Simulation summary

We ran rev-vdW-DF2 on a sheet of Tl2O (space group R-3m) (4 layers) and found that its mean distance to the nearest neighbour is 2.552 Å, its height between the outermost atoms is 22.13 Å and its mean spacing of the layers is 6.364 Å.

When the (0001) Nb4W3 surface (space group R-3m) (13.0 Å slab) is calculated with r2SCAN, the mean distance to the nearest neighbour is 2.681 Å, the distance between the film's outermost nuclei is 11.44 Å and the shortest distance between two atoms is 2.488 Å.

We ran r2SCAN on the (010) surface of La6GeTe5 (space group C2/m) (6.7 Å film) and found that its mean distance to the nearest neighbour is 3.095 Å, its distance between the film's outermost nuclei is 4.749 Å and its shortest distance between two atoms is 2.943 Å.

We ran r2SCAN on the (100) ordered Mg0.6Zn0.4 surface (space group Immm) (6.6 Å slab) and found that its mean distance to the nearest neighbour is 2.693 Å, its distance between the film's outermost nuclei is 4.743 Å and its shortest distance between two atoms is 2.500 Å.

We ran r2SCAN on the (010) Sc6NiZn5 surface (space group Cmmm) (20.8 Å slab) and found that its mean distance to the nearest neighbour is 2.776 Å, its distance between the film's outermost nuclei is 18.68 Å and its shortest distance between two atoms is 2.587 Å.

When the (100) Ti5Au2Al surface (space group I4/mmm) (6.0 Å slab) is calculated with r2SCAN, the mean distance to the nearest neighbour is 2.763 Å, the distance between the film's outermost nuclei is 4.006 Å and the shortest distance between two atoms is 2.684 Å.

We ran r2SCAN on the (110) Ag3Cu surface (space group P4/mmm) (4.0 Å slab) and found that its mean distance to the nearest neighbour is 2.641 Å, its distance between the film's outermost nuclei is 2.095 Å and its shortest distance between two atoms is 2.558 Å.

When the (10-10) Sr2Mg6Zn3 surface (space group P-62m) (14.7 Å slab) is calculated with r2SCAN, the mean distance to the nearest neighbour is 2.855 Å, the distance between the film's outermost nuclei is 12.80 Å and the shortest distance between two atoms is 2.646 Å.